| formula | space group | system | method | remark | theoretical Eg [eV] |
|---|---|---|---|---|---|
| SrIrBN (100) surface | P4/nmm | film 5.6 angstroms in thickness | HSE | - | 0.00 |
| RbLiSnCl6 | P312 | - | HSE12 | - | 4.91 |
| Zr5Te4 | I4/m | (001) surface, 7.6 Å film | r²SCAN+SOC | - | 0.00 |
| La3Pd2Au3 (110) surface | Cmcm | film 7.7 angstroms in thickness | WC | - | 0.00 |
| Ca6CoNiMn2O12 | R32 | - | HSE | not the ground state | 3.38 |
| TlNbOBr4 | C2 | sheet, 2 layers | HSE | - | 1.89 |
| KOsOCl4 | C2/m | two-dimensional (2D) nanosheet, 2L | r²SCAN+D3(BJ) | - | 0.00 |
| Y2FeGa6 | - | (111) film, about 15 Å thick (on the ordered crystal's own axes) | HSE | - | 0.00 |
| Y4Zn3Al (10-10) surface | R-3m | film 5.8 angstroms in thickness | LDA | - | 0.00 |
| YIn6 | - | thin (100)-oriented layer, t ≈ 10 Å, outermost In atoms replaced with Sn | HSE | - | 0.00 |
| Zr3Nb3Pt2 | R32 | - | HSE | - | 0.00 |
| HfZr3Sb2P2 (11-20) surface | P3m1 | film 3.8 angstroms in thickness | HSE | - | 0.00 |